Calculated properties

At the r²SCAN+SOC level, La3In2Ga (P-3m1, No. 164) shows a density of electronic states g(E) within roughly 0.2 eV on either side of the Fermi level of 0.458 states/eV per atom.

At the optB86b-vdW level, RaNiBr6 (R-3m) (on the lattice of RaPdBr6) shows a density of electronic states g(E) within roughly 0.2 eV on either side of the Fermi level of 0.492 states/eV per atom.

According to DFT-PBEsol, ScTe (P4/nmm, No. 129) has a density of electronic states g(E) within roughly 0.2 eV on either side of the Fermi level of 0.630 states/eV per atom, an avg. Fermi velocity v_F of 4.111 10⁵ m/s, an isotropically averaged Drude plasma energy of 3.644 eV, an ab-plane unscreened plasma frequency of 4.230 eV, an unscreened plasma frequency along c of 2.011 eV and a bulk resistivity × MFP, directional mean of 17.21 10⁻¹⁶ Ω m².

At the DFT-PBEsol level, CoIn2 (P4/mmm) shows a density of electronic states g(E) within roughly 0.2 eV on either side of the Fermi level of 0.672 states/eV per atom, an avg. Fermi velocity v_F of 4.853 10⁵ m/s, a Voigt–Reuss–Hill shear modulus of 52.87 GPa, a Hill Young's modulus E_H of 135.5 GPa, a C11 of 184.9 GPa and a C12 of 41.91 GPa.

According to PBEsol+D3(BJ), InGaBi2 (I-42d, No. 122) has a density of electronic states g(E) within roughly 0.2 eV on either side of the Fermi level of 0.093 states/eV per atom.

According to DFT (r2SCAN), BaPdZn3 (I4mm, No. 107) has a density of electronic states g(E) within roughly 0.2 eV on either side of the Fermi level of 0.513 states/eV per atom, an isotropically averaged Drude plasma energy of 5.139 eV, an ab-plane unscreened plasma frequency of 5.593 eV, an unscreened plasma frequency along c of 4.082 eV, a ρ_0λ within the basal plane of 11.05 10⁻¹⁶ Ω m² and a ρλ along the c-axis of 17.58 10⁻¹⁶ Ω m².

At the DFT (LDA) level, Sr2Au2ZnSi5 (Amm2, No. 38) ([100] axis strained uniaxially by -1%) shows a density of electronic states g(E) within roughly 0.2 eV on either side of the Fermi level of 0.357 states/eV per atom, an elastic strain energy of 0.444 meV per atom and an applied uniaxial stress (σ > 0 for tension) of -0.736 GPa.

At the DFT-PBEsol level, rocksalt HgS (Fm-3m, No. 225) shows a density of electronic states g(E) within roughly 0.2 eV on either side of the Fermi level of 0.465 states/eV per atom and an avg. Fermi velocity v_F of 5.873 10⁵ m/s.

According to DFT-PBEsol, HfTiMnIr (P4mm, No. 99) has a density of electronic states g(E) within roughly 0.2 eV on either side of the Fermi level of 0.231 states/eV per atom, an avg. Fermi velocity v_F of 3.847 10⁵ m/s, a Voigt–Reuss–Hill shear modulus of 90.33 GPa, a Hill Young's modulus E_H of 237.7 GPa, a C11 of 359.7 GPa and a C12 of 128.4 GPa.

According to LAK, Sc2IrAg (Fm-3m, No. 225) (lattice parameters set to Sc2IrCu values) has a density of electronic states g(E) within roughly 0.2 eV on either side of the Fermi level of 0.457 states/eV per atom and an avg. Fermi velocity v_F of 5.448 10⁵ m/s.

According to DFT (LDA), Hf2ZnC (P63/mmc, No. 194) has a density of electronic states g(E) within roughly 0.2 eV on either side of the Fermi level of 0.643 states/eV per atom.

According to WC, InGa4PBi4 (R3m) has a density of electronic states g(E) within roughly 0.2 eV on either side of the Fermi level of 0.140 states/eV per atom.

According to optB88-vdW, YFe2Ga2C (P4/mmm, No. 123) has a density of electronic states g(E) within roughly 0.2 eV on either side of the Fermi level of 0.643 states/eV per atom.

At the mBEEF level, Sr2ZnAl7 (P-4m2, No. 115) shows a density of electronic states g(E) within roughly 0.2 eV on either side of the Fermi level of 0.213 states/eV per atom.

At the DFT-PBEsol level, Cu2CdVS2Se2 (Fmm2, No. 42) shows a density of electronic states g(E) within roughly 0.2 eV on either side of the Fermi level of 0.359 states/eV per atom, a spin polarization near the Fermi level of 99.73 % and a largest local spin magnetic moment μ_spin of 1.015 μB.

According to WC, YSc2Rh3 (P4/mmm, No. 123) (remark: doubtful) has a density of electronic states g(E) within roughly 0.2 eV on either side of the Fermi level of 0.362 states/eV per atom.

According to DFT (r2SCAN), MgScCu3Ag (R3m, No. 160) has a density of electronic states g(E) within roughly 0.2 eV on either side of the Fermi level of 0.508 states/eV per atom.

At the DFT (LDA) level, Y2Cu2Zn (Immm, No. 71) shows a density of electronic states g(E) within roughly 0.2 eV on either side of the Fermi level of 0.852 states/eV per atom.

At the DFT-PBEsol level, HfNbFe (Imma, No. 74) shows a density of electronic states g(E) within roughly 0.2 eV on either side of the Fermi level of 0.859 states/eV per atom, a Voigt–Reuss–Hill shear modulus of 64.96 GPa, a Hill Young's modulus E_H of 174.3 GPa, a Hill-averaged Poisson ratio of 0.341, a longitudinal sound speed in the polycrystalline material of 4.908 km s⁻¹ and a polycrystalline shear wave velocity of 2.409 km s⁻¹.

According to OFR2, Ca2PtPd (Fm-3m, No. 225) has a density of electronic states g(E) within roughly 0.2 eV on either side of the Fermi level of 0.240 states/eV per atom.

According to TM, HfCoNiSi3 (R3m, No. 160) has a density of electronic states g(E) within roughly 0.2 eV on either side of the Fermi level of 0.345 states/eV per atom.

According to WC, CoMoN2 (P63/mmc, No. 194) (lattice parameters set to CdMoN2 values) has a density of electronic states g(E) within roughly 0.2 eV on either side of the Fermi level of 0.711 states/eV per atom, a spin polarization near the Fermi level of -85.19 % and a largest local spin magnetic moment μ_spin of 2.415 μB.

According to DFT-PBEsol, isoferroplatinum (FePt3) (remark: not the ground state) has a density of electronic states g(E) within roughly 0.2 eV on either side of the Fermi level of 1.175 states/eV per atom, an avg. Fermi velocity v_F of 3.089 10⁵ m/s, a spin polarization near the Fermi level of -42.07 % and a largest local spin magnetic moment μ_spin of 3.269 μB. In the lab, FePt3 (Pm-3m) shows an ordered moment of 3.3 μB (for Fe).

At the hybrid DFT (HSE06) level, Sc2FeCuCo4C2 (I4/mmm, No. 139) (at a pressure of 2 GPa) shows a density of electronic states g(E) within roughly 0.2 eV on either side of the Fermi level of 0.378 states/eV per atom.

At the hybrid DFT (HSE06) level, Mg3Cu2In (P4/mmm, No. 123) (lattice parameters set to Mg3Au2In values) shows a density of electronic states g(E) within roughly 0.2 eV on either side of the Fermi level of 0.296 states/eV per atom.

According to MS-PBEl, PdCuBiO (P4/nmm, No. 129) has a density of electronic states g(E) within roughly 0.2 eV on either side of the Fermi level of 0.524 states/eV per atom.

At the r²SCAN+SOC level, SrCd2Bi2 (C2/m, No. 12) (lattice parameters set to SrZn2Bi2 values) shows a density of electronic states g(E) within roughly 0.2 eV on either side of the Fermi level of 0.025 states/eV per atom.

According to DFT (LDA), Mg2Au3Sb (P-3m1) has a density of electronic states g(E) within roughly 0.2 eV on either side of the Fermi level of 0.291 states/eV per atom.

According to DFT-PBEsol, SrAgGa (Imm2, No. 44) has a density of electronic states g(E) within roughly 0.2 eV on either side of the Fermi level of 0.483 states/eV per atom, a Voigt–Reuss–Hill shear modulus of 24.29 GPa, a Hill Young's modulus E_H of 62.90 GPa, an isotropically averaged Drude plasma energy of 3.479 eV, a bulk resistivity × MFP, directional mean of 22.04 10⁻¹⁶ Ω m² and a Hill-averaged Poisson ratio of 0.295.

At the HSEsol+SOC level, HfZrCS (R3m, No. 160) shows a density of electronic states g(E) within roughly 0.2 eV on either side of the Fermi level of 0.066 states/eV per atom.

At the hybrid DFT (HSE06) level, Ba2CoAl (R3m, No. 160) shows a density of electronic states g(E) within roughly 0.2 eV on either side of the Fermi level of 0.886 states/eV per atom and an avg. Fermi velocity v_F of 2.729 10⁵ m/s.

At the MVS level, Ti2Ni (I4/mmm, No. 139) (lattice parameters set to Ti2Pd values) shows a density of electronic states g(E) within roughly 0.2 eV on either side of the Fermi level of 0.827 states/eV per atom and an avg. Fermi velocity v_F of 3.275 10⁵ m/s.